Simulation summary

Compound	Case	Functional	Result
layered hexagonal (held flat) AlN with Er on 4.17% of the cation sites	stress-free, one quasi-random Al46Er2N48 cell	r2SCAN+rVV10	mean Bader charge of Al 2.52 e; mean Bader charge of Er 1.88 e; mean Bader charge of N -2.50 e
non-polar Pbcn phase of HfO2 with 6.25% of the cations replaced by Al and 1.56% of the O sites vacant for charge compensation	epitaxially strained to the (001) plane of the polar phase at -3% biaxial strain, in its own lowest-energy orientation, single Hf30Al2O63 SQS	r2SCAN+rVV10	mean Bader charge of Al 2.60 e; mean Bader charge of Hf 2.73 e; mean Bader charge of O -1.38 e